Computed values

Task: estimate the vdW-DF-cx result for PtNi2CuGa4 (P4mm) (remark: doubtful: it includes the strain energy of another functional's geometry).
Answer: formation energy -0.26 eV per atom

Task: estimate the SCAN+rVV10 result for HgHfN2 (P3m1).
Answer: formation energy -0.71 eV per atom

Q: What does r2SCAN give for InCu7 (Fm-3m)?
A: The formation energy is 0.04 eV per atom.

Q: What does r2SCAN give for Au2CdGeS4 (Amm2)?
A: The formation energy is -0.18 eV per atom.

Task: estimate the PET-OMat-S (machine-learned potential) result for Al2GaSb3 (P3m1) (P3m1 ordered phase, 33% dissimilar pairs).
Answer: formation energy -0.14 eV per atom

Q: What does RPA@r2SCAN give for Cu2TiN2 (P-3m1)?
A: The formation energy is -0.37 eV per atom.

Q: What does PBEsol give for BaNb2O6 (Pmma)?
A: The formation energy is -2.95 eV per atom.

Task: estimate the HSE06 result for NiTi2 (I4/mcm).
Answer: formation energy -0.21 eV per atom
Measurements on NiTi2 (Fd-3m) find a formation enthalpy of -20 kcal/mol (298 K).

Task: estimate the r2SCAN result for Pb5S2Se2Te (C2/m).
Answer: formation energy -0.62 eV per atom

Q: What does r2SCAN give for Al4GaP2As3 (R3m)?
A: The formation energy is -0.63 eV per atom.

Task: estimate the PBEsol result for CdHg3Zn3S7 (R3m).
Answer: formation energy -0.48 eV per atom

Task: estimate the HSE06+D3(BJ) result for C7H6N4S (P-1) (remark: doubtful: it includes the strain energy of another functional's geometry).
Answer: formation energy 0.11 eV per atom